Relaxed structures from a DFT study of interstitial V at the perfect 60° dislocation in Si (Fd-3m)

They can include metastable forms and reference structures, such as a clean host or a free molecule. Learned potentials proposed many of the starting structures, and made any amorphous part.

The defect in the dipole's cell (Si576V, charge +1, net moment 4 μB), relaxed in r2SCAN:
577
Lattice="18.2425 -18.9558 -1.0481 21.6862 18.9558 0.6063 0 0 15.3992" pbc="T T T"
Si 23.82 -0.406 -0.173
Si 25.963 0.433 -0.175
Si 17.629 -2.762 -0.059
Si 19.821 -16.2 0.006
Si 22.108 -15.403 0.021
Si 15.479 -3.597 0.008
Si 22.107 -3.561 -0.029
Si 24.316 -2.742 -0.008
Si 15.475 -15.433 0.059
Si 15.64 -13.083 0.135
Si 22.274 -13.034 0.071
Si 24.548 -12.271 0.113
Si 17.845 -12.25 0.087
Si 17.891 -9.89 0.106
Si 24.594 -9.877 0.11
Si 20.103 -9.086 0.082
Si 13.501 -6.831 0.145
Si 20.05 -6.722 0.052
Si 26.843 -6.651 0.126
Si 15.643 -5.95 0.087
Si 22.262 -5.926 0.052
Si 11.3 -3.179 0.143
Si 13.543 -9.149 0.174
Si 26.85 -9.077 0.17
Si 29.096 -5.764 0.194
Si 29.097 -3.312 0.151
Si 11.343 -9.879 0.344
Si 10.893 -0.931 0.331
Si 31.537 -2.638 0.355
Si 9.129 -6.141 0.481
Si 38.794 -0.425 0.509
Si 32.235 -0.331 0.461
Si 34.507 0.395 0.52
Si 6.913 -6.778 0.603
Si 9.145 -3.855 0.587
Si 34.938 2.733 0.721
Si 4.99 -2.746 0.754
Si 30.798 3.833 0.895
Si 33.024 6.773 0.881
Si 5.435 -0.411 0.967
Si 7.71 0.31 1.038
Si 1.144 0.414 0.97
Si 30.814 6.114 1.027
Si 8.401 2.619 1.133
Si 28.596 9.871 1.145
Si 29.053 0.892 1.219
Si 28.649 3.151 1.327
Si 10.843 3.289 1.343
Si 10.841 5.742 1.297
Si 13.086 9.059 1.316
Si 26.396 9.146 1.295
Si 24.3 13.068 1.341
Si 17.673 5.91 1.432
Si 24.273 5.924 1.39
Si 13.093 6.633 1.361
Si 19.884 6.709 1.428
Si 26.406 6.825 1.366
Si 19.833 9.072 1.397
Si 15.341 9.861 1.373
Si 22.044 9.878 1.37
Si 22.094 12.238 1.39
Si 15.389 12.256 1.372
Si 17.662 13.02 1.41
Si 24.457 15.42 1.413
Si 15.622 2.724 1.496
Si 22.309 2.743 1.537
Si 17.83 3.545 1.515
Si 24.462 3.575 1.467
Si 17.83 15.388 1.46
Si 20.115 16.189 1.472
Si 13.976 -0.458 1.676
Si 20.536 -0.415 1.731
Si 16.115 0.387 1.665
Si 22.713 0.402 1.741
Si 27.174 -0.306 1.779
Si 18.755 -15.399 1.942
Si 18.757 -3.569 1.883
Si 25.543 -3.502 1.95
Si 14.378 -2.808 1.928
Si 20.941 -2.762 1.873
Si 16.517 -16.238 1.963
Si 18.929 -13.04 2.002
Si 21.168 -12.239 1.997
Si 21.22 -9.871 2.007
Si 16.798 -9.097 2.036
Si 23.458 -9.082 2.025
Si 16.739 -6.744 2.013
Si 23.42 -6.702 1.989
Si 18.924 -5.929 1.969
Si 25.654 -5.887 2.028
Si 12.366 -3.906 2.047
Si 27.786 -2.617 2.012
Si 14.579 -12.261 2.066
Si 14.614 -9.924 2.095
Si 27.974 -9.923 2.114
Si 30.23 -6.624 2.142
Si 12.438 -6.188 2.122
Si 32.519 -5.884 2.246
Si 10.238 -9.159 2.305
Si 32.641 -3.498 2.285
Si 34.987 -2.763 2.347
Si 31.186 0.703 2.293
Si 10.232 -6.859 2.366
Si 35.506 -0.433 2.44
Si 8.126 -2.95 2.546
Si 37.772 0.38 2.454
Si 5.864 -5.96 2.551
Si 5.939 -3.634 2.647
Si 33.959 3.615 2.669
Si 10.847 -0.898 2.776
Si 31.758 2.933 2.763
Si 34.059 5.944 2.774
Si 2.188 -0.395 2.894
Si 4.478 0.404 2.936
Si 8.569 -0.669 2.959
Si 4.953 2.741 2.994
Si 29.715 6.833 2.991
Si 29.7 9.135 3.037
Si 7.3 3.464 3.06
Si 7.42 5.855 3.094
Si 27.554 6.042 3.241
Si 9.709 6.597 3.199
Si 11.962 9.899 3.224
Si 25.302 9.939 3.216
Si 12.15 2.623 3.323
Si 14.284 5.876 3.306
Si 16.517 6.691 3.343
Si 23.18 6.729 3.317
Si 16.479 9.071 3.307
Si 23.131 9.083 3.288
Si 18.717 9.86 3.321
Si 18.771 12.228 3.332
Si 25.343 12.266 3.251
Si 21.01 13.031 3.325
Si 25.554 2.79 3.414
Si 14.397 3.493 3.385
Si 21.175 3.556 3.443
Si 27.639 3.718 3.354
Si 20.998 5.914 3.36
Si 21.188 15.391 3.385
Si 23.43 16.225 3.364
Si 12.691 0.305 3.504
Si 18.992 2.746 3.461
Si 17.222 -0.425 3.633
Si 19.385 0.399 3.627
Si 23.917 -0.396 3.691
Si 26.082 0.482 3.699
Si 22.109 -3.556 3.819
Si 17.637 -2.767 3.798
Si 24.324 -2.743 3.844
Si 19.82 -16.198 3.857
Si 15.469 -15.432 3.899
Si 22.103 -15.395 3.87
Si 22.273 -13.03 3.919
Si 17.841 -12.251 3.935
Si 20.102 -9.085 3.93
Si 20.051 -6.721 3.899
Si 15.643 -5.956 3.942
Si 22.264 -5.924 3.9
Si 15.49 -3.601 3.853
Si 11.222 -2.998 3.857
Si 15.63 -13.078 3.971
Si 24.546 -12.268 3.959
Si 17.89 -9.891 3.954
Si 24.593 -9.875 3.958
Si 26.849 -9.077 4.018
Si 13.515 -6.871 4.049
Si 26.839 -6.653 3.975
Si 29.09 -5.766 4.037
Si 29.082 -3.316 3.99
Si 13.546 -9.181 4.052
Si 11.341 -9.903 4.196
Si 31.507 -2.646 4.193
Si 32.076 -0.315 4.224
Si 9.138 -6.094 4.318
Si 34.413 0.405 4.33
Si 6.924 -6.752 4.444
Si 9.137 -3.796 4.411
Si 38.808 -0.432 4.365
Si 5.016 -2.748 4.621
Si 34.93 2.732 4.558
Si 33.017 6.745 4.735
Si 1.135 0.417 4.816
Si 30.801 3.786 4.764
Si 5.537 -0.423 4.859
Si 30.806 6.083 4.873
Si 7.88 0.289 4.976
Si 8.434 2.625 4.994
Si 28.599 9.896 4.982
Si 26.411 6.867 5.111
Si 26.392 9.177 5.115
Si 10.858 3.296 5.201
Si 10.847 5.747 5.152
Si 24.288 5.942 5.234
Si 13.098 6.635 5.213
Si 13.088 9.059 5.168
Si 19.831 9.073 5.248
Si 15.343 9.859 5.226
Si 22.041 9.883 5.219
Si 22.094 12.243 5.241
Si 15.392 12.251 5.225
Si 24.301 13.077 5.196
Si 15.613 2.724 5.344
Si 28.717 2.979 5.306
Si 24.443 3.587 5.324
Si 17.668 5.907 5.283
Si 19.878 6.708 5.279
Si 17.665 13.015 5.262
Si 17.835 15.38 5.312
Si 24.47 15.428 5.274
Si 20.117 16.184 5.321
Si 22.297 2.751 5.383
Si 17.828 3.54 5.366
Si 13.845 -0.503 5.499
Si 16.012 0.376 5.501
Si 20.548 -0.416 5.563
Si 22.71 0.408 5.557
Si 18.762 -3.572 5.736
Si 20.944 -2.762 5.723
Si 27.243 -0.324 5.689
Si 16.508 -16.235 5.809
Si 18.751 -15.403 5.793
Si 18.929 -13.042 5.848
Si 21.168 -12.241 5.847
Si 23.417 -6.706 5.839
Si 18.932 -5.93 5.82
Si 12.294 -3.736 5.81
Si 25.54 -3.51 5.802
Si 14.381 -2.81 5.765
Si 14.594 -12.275 5.922
Si 21.218 -9.873 5.857
Si 16.803 -9.095 5.887
Si 23.457 -9.086 5.875
Si 16.748 -6.741 5.863
Si 12.39 -6.061 5.938
Si 25.652 -5.893 5.879
Si 27.787 -2.642 5.867
Si 14.632 -9.949 5.953
Si 27.974 -9.918 5.963
Si 30.229 -6.615 5.989
Si 10.242 -9.14 6.142
Si 32.518 -5.873 6.092
Si 32.64 -3.483 6.126
Si 10.224 -6.838 6.204
Si 34.986 -2.759 6.189
Si 31.371 0.648 6.228
Si 35.468 -0.423 6.25
Si 37.754 0.383 6.286
Si 5.883 -5.959 6.408
Si 8.187 -2.949 6.42
Si 29.091 0.882 6.4
Si 5.984 -3.628 6.513
Si 34.006 3.622 6.528
Si 31.823 2.93 6.615
Si 34.072 5.948 6.627
Si 2.169 -0.394 6.728
Si 4.439 0.417 6.746
Si 4.951 2.748 6.835
Si 29.71 6.856 6.824
Si 8.771 -0.725 6.917
Si 7.299 3.479 6.901
Si 7.419 5.866 6.939
Si 29.703 9.154 6.874
Si 27.506 6.174 7.02
Si 9.708 6.604 7.048
Si 27.563 3.892 7.106
Si 23.134 9.093 7.136
Si 11.963 9.905 7.073
Si 25.308 9.943 7.056
Si 25.355 12.272 7.101
Si 12.152 2.592 7.182
Si 25.555 2.792 7.249
Si 14.393 3.483 7.239
Si 14.281 5.868 7.16
Si 21.003 5.915 7.208
Si 16.515 6.686 7.196
Si 23.18 6.74 7.155
Si 16.478 9.066 7.159
Si 18.715 9.857 7.174
Si 18.769 12.225 7.185
Si 21.007 13.028 7.177
Si 21.181 15.387 7.235
Si 23.417 16.224 7.211
Si 18.996 2.746 7.313
Si 21.18 3.556 7.299
Si 17.222 -0.419 7.45
Si 12.755 0.279 7.427
Si 23.821 -0.403 7.524
Si 19.398 0.399 7.459
Si 25.959 0.444 7.517
Si 17.629 -2.761 7.641
Si 19.822 -16.201 7.707
Si 22.108 -15.403 7.721
Si 15.479 -3.597 7.708
Si 22.107 -3.56 7.67
Si 24.315 -2.739 7.691
Si 15.483 -15.434 7.763
Si 15.648 -13.084 7.825
Si 22.274 -13.034 7.77
Si 24.548 -12.271 7.812
Si 17.851 -12.249 7.783
Si 17.893 -9.89 7.804
Si 24.594 -9.876 7.81
Si 20.104 -9.085 7.782
Si 13.501 -6.831 7.844
Si 20.051 -6.722 7.751
Si 26.843 -6.649 7.825
Si 15.643 -5.949 7.787
Si 22.262 -5.925 7.751
Si 29.095 -3.305 7.846
Si 11.3 -3.178 7.842
Si 13.544 -9.149 7.871
Si 26.85 -9.076 7.869
Si 29.096 -5.76 7.89
Si 11.343 -9.878 8.036
Si 10.894 -0.93 8.031
Si 31.537 -2.636 8.052
Si 9.13 -6.138 8.178
Si 38.795 -0.426 8.212
Si 32.228 -0.327 8.15
Si 34.504 0.393 8.215
Si 6.918 -6.783 8.305
Si 9.145 -3.853 8.287
Si 34.95 2.728 8.422
Si 4.99 -2.746 8.454
Si 30.802 3.836 8.563
Si 33.021 6.774 8.575
Si 5.435 -0.411 8.668
Si 7.71 0.31 8.738
Si 1.145 0.412 8.672
Si 30.808 6.114 8.709
Si 29.045 0.915 8.85
Si 8.4 2.619 8.833
Si 28.601 9.865 8.839
Si 26.369 6.896 8.923
Si 28.647 3.169 8.995
Si 10.842 3.289 9.042
Si 10.841 5.742 8.997
Si 13.086 9.059 9.016
Si 26.382 9.199 8.979
Si 24.299 13.07 9.045
Si 17.674 5.911 9.133
Si 24.266 5.941 9.081
Si 13.093 6.633 9.061
Si 19.885 6.71 9.129
Si 19.834 9.073 9.098
Si 15.342 9.861 9.074
Si 22.043 9.882 9.07
Si 22.093 12.241 9.091
Si 15.39 12.255 9.073
Si 17.663 13.02 9.111
Si 24.457 15.421 9.116
Si 15.622 2.723 9.196
Si 22.312 2.751 9.24
Si 17.83 3.545 9.215
Si 24.462 3.592 9.168
Si 17.831 15.388 9.161
Si 20.116 16.187 9.173
Si 13.976 -0.459 9.376
Si 20.544 -0.411 9.432
Si 16.114 0.386 9.366
Si 22.723 0.409 9.442
Si 27.186 -0.291 9.465
Si 18.758 -15.399 9.644
Si 18.759 -3.566 9.583
Si 25.546 -3.497 9.648
Si 14.377 -2.81 9.627
Si 20.944 -2.759 9.573
Si 16.521 -16.239 9.667
Si 18.931 -13.039 9.7
Si 21.17 -12.238 9.696
Si 21.221 -9.87 9.706
Si 16.801 -9.095 9.735
Si 23.459 -9.08 9.724
Si 16.742 -6.742 9.711
Si 23.422 -6.7 9.688
Si 18.926 -5.926 9.669
Si 25.656 -5.883 9.726
Si 12.363 -3.909 9.746
Si 27.786 -2.606 9.707
Si 14.599 -12.258 9.757
Si 14.617 -9.922 9.791
Si 27.974 -9.922 9.813
Si 30.229 -6.62 9.839
Si 12.434 -6.192 9.821
Si 32.518 -5.881 9.946
Si 10.233 -9.167 9.996
Si 32.638 -3.494 9.984
Si 34.986 -2.763 10.047
Si 31.162 0.71 9.969
Si 10.226 -6.864 10.064
Si 35.498 -0.432 10.138
Si 5.864 -5.961 10.249
Si 8.125 -2.95 10.246
Si 37.769 0.38 10.155
Si 5.939 -3.634 10.347
Si 31.752 2.94 10.432
Si 33.96 3.611 10.365
Si 34.086 5.938 10.443
Si 10.847 -0.898 10.476
Si 2.189 -0.397 10.597
Si 4.478 0.405 10.636
Si 8.569 -0.669 10.659
Si 4.953 2.742 10.694
Si 29.699 6.807 10.688
Si 29.693 9.118 10.745
Si 7.3 3.464 10.76
Si 7.42 5.856 10.794
Si 27.444 6.091 10.786
Si 9.709 6.598 10.899
Si 11.962 9.901 10.923
Si 25.302 9.938 10.923
Si 12.149 2.623 11.023
Si 27.623 3.738 10.994
Si 14.284 5.875 11.007
Si 16.518 6.691 11.045
Si 23.183 6.737 11.015
Si 16.48 9.071 11.008
Si 23.13 9.088 10.989
Si 18.718 9.86 11.023
Si 18.771 12.228 11.033
Si 25.344 12.265 10.958
Si 21.011 13.03 11.027
Si 25.553 2.791 11.113
Si 14.396 3.493 11.085
Si 21.174 3.558 11.144
Si 21.003 5.916 11.062
Si 21.189 15.39 11.087
Si 23.432 16.222 11.069
Si 12.691 0.305 11.204
Si 18.992 2.747 11.161
Si 17.224 -0.424 11.333
Si 19.387 0.4 11.326
Si 23.939 -0.387 11.392
Si 26.114 0.489 11.406
Si 22.113 -3.552 11.519
Si 17.638 -2.766 11.498
Si 24.33 -2.737 11.544
Si 19.821 -16.197 11.558
Si 15.466 -15.433 11.598
Si 22.104 -15.395 11.57
Si 22.273 -13.029 11.619
Si 17.844 -12.251 11.634
Si 20.104 -9.084 11.63
Si 20.053 -6.718 11.598
Si 15.645 -5.954 11.641
Si 22.267 -5.92 11.599
Si 15.491 -3.6 11.553
Si 11.222 -2.999 11.556
Si 15.635 -13.079 11.67
Si 24.546 -12.267 11.659
Si 17.891 -9.89 11.653
Si 24.593 -9.874 11.658
Si 26.849 -9.076 11.718
Si 13.516 -6.867 11.748
Si 26.839 -6.651 11.674
Si 29.089 -5.763 11.735
Si 29.08 -3.312 11.688
Si 13.554 -9.177 11.751
Si 11.341 -9.881 11.893
Si 31.502 -2.642 11.891
Si 32.052 -0.304 11.912
Si 9.138 -6.096 12.017
Si 34.399 0.407 12.027
Si 6.923 -6.748 12.144
Si 9.136 -3.797 12.111
Si 38.805 -0.432 12.065
Si 5.015 -2.747 12.32
Si 34.923 2.731 12.257
Si 30.799 3.762 12.445
Si 33.108 6.768 12.416
Si 1.133 0.418 12.516
Si 5.536 -0.422 12.558
Si 30.918 6.11 12.576
Si 7.88 0.289 12.676
Si 8.434 2.625 12.694
Si 28.604 9.899 12.681
V 28.623 5.28 12.772
Si 26.403 6.851 12.809
Si 26.407 9.167 12.818
Si 28.7 2.808 12.944
Si 10.857 3.297 12.901
Si 10.847 5.747 12.851
Si 24.281 5.928 12.936
Si 13.097 6.635 12.912
Si 13.088 9.06 12.867
Si 19.832 9.072 12.949
Si 15.343 9.86 12.925
Si 22.042 9.881 12.923
Si 22.095 12.241 12.944
Si 15.391 12.252 12.925
Si 24.304 13.068 12.906
Si 15.611 2.724 13.043
Si 24.44 3.581 13.019
Si 17.67 5.907 12.983
Si 19.882 6.707 12.982
Si 17.664 13.015 12.961
Si 17.834 15.381 13.011
Si 24.472 15.422 12.979
Si 20.116 16.184 13.021
Si 22.294 2.747 13.082
Si 17.826 3.539 13.065
Si 13.844 -0.503 13.198
Si 16.011 0.376 13.2
Si 20.552 -0.416 13.261
Si 22.717 0.406 13.255
Si 18.763 -3.572 13.436
Si 20.946 -2.762 13.423
Si 27.251 -0.332 13.402
Si 16.505 -16.234 13.509
Si 18.749 -15.401 13.492
Si 21.167 -12.241 13.548
Si 23.417 -6.705 13.539
Si 18.932 -5.93 13.519
Si 12.293 -3.737 13.51
Si 25.542 -3.51 13.502
Si 14.38 -2.811 13.465
Si 18.926 -13.041 13.55
Si 14.603 -12.275 13.622
Si 21.218 -9.872 13.557
Si 16.804 -9.095 13.586
Si 23.457 -9.085 13.575
Si 16.748 -6.74 13.563
Si 12.39 -6.063 13.638
Si 25.653 -5.892 13.579
Si 27.792 -2.649 13.573
Si 14.631 -9.949 13.655
Si 27.974 -9.918 13.662
Si 30.228 -6.614 13.688
Si 10.243 -9.143 13.848
Si 32.516 -5.871 13.79
Si 32.638 -3.479 13.824
Si 10.222 -6.839 13.905
Si 34.984 -2.757 13.888
Si 35.46 -0.42 13.948
Si 31.381 0.648 13.938
Si 37.749 0.385 13.984
Si 5.881 -5.957 14.107
Si 8.187 -2.951 14.12
Si 5.983 -3.626 14.211
Si 29.105 0.825 14.2
Si 33.986 3.621 14.222
Si 31.793 2.934 14.334
Si 34.083 5.944 14.342
Si 2.169 -0.393 14.426
Si 4.439 0.417 14.446
Si 4.952 2.748 14.535
Si 29.737 6.87 14.547
Si 8.771 -0.726 14.616
Si 7.3 3.479 14.6
Si 7.419 5.866 14.639
Si 29.697 9.166 14.576
Si 9.708 6.604 14.747
Si 27.58 3.839 14.808
Si 27.472 6.172 14.802
Si 23.137 9.084 14.838
Si 11.962 9.906 14.772
Si 25.321 9.908 14.772
Si 25.362 12.248 14.806
Si 12.152 2.592 14.881
Si 25.55 2.779 14.935
Si 14.393 3.483 14.938
Si 14.281 5.868 14.859
Si 21.008 5.912 14.91
Si 16.514 6.686 14.895
Si 23.19 6.731 14.863
Si 16.477 9.066 14.858
Si 18.714 9.857 14.873
Si 18.768 12.225 14.884
Si 21.006 13.027 14.877
Si 21.181 15.387 14.935
Si 23.417 16.226 14.911
Si 18.994 2.745 15.011
Si 21.178 3.552 14.998
Si 17.221 -0.42 15.148
Si 12.754 0.278 15.126
Si 19.397 0.398 15.156
